First-principles data

Calculations on an O atom (of a hydroxyl; neighbours In at 2.12 Å (which has 6 O), In at 2.14 Å (6 O); H at 0.980 Å; 0.98 Å from the defect) at interstitial H (charge +1; as a hydroxyl; nearest metals Ga at 2.5 Å, Ga at 2.5 Å, In at 2.7 Å, In at 2.7 Å and In at 3.0 Å) in amorphous InGaZnO$_4$ cooled from the melt at 3 K/ps (1 eV broadening, energy scale calibrated to ZnO's measured peak) with r2SCAN with a full core hole (remark: such values missed their lab check; a learned potential made the glass) yield an onset energy of the oxygen K-edge NEXAFS spectrum at the 0.25 Mb level of 533.59 eV, an O K-edge XAS centroid (528–548 eV) of 539.40 eV, an O K-edge XANES peak energy (peak 1 of 2) of 535.4 eV and a photon energy of O K-edge absorption peak 2 of 2 of 538.3 eV.
With rev-vdW-DF2//r2SCAN+rVV10, we obtain for acetylacetone (enol) adsorbed on α-cristobalite SiO2(101) with 4.9 F per nm² (coverage 0.61 per nm², intact) (remark: not checked against measurements) an adsorption energy (negative if bound) of -0.47 eV.